## cubic Cu (Fm3̄m, no. 225), substitutional Hf on the Cu site at the 1/2⟨110⟩ edge dislocation, b = 1/2⟨110⟩, line direction ⟨112⟩, slip plane (111), defect spacing of 8.7 Å along the line
GGA-PBEsol results
Hf nearest-neighbour distance at the dislocation core: 2.57 Å
Löwdin atomic charge of Hf at the dislocation core: -0.60 e
separation between the most favourable binding site and the centre of the dislocation core: 4.3 Å
excess Voronoi cell volume at its preferred segregation site in the solute-free core: 5.9 %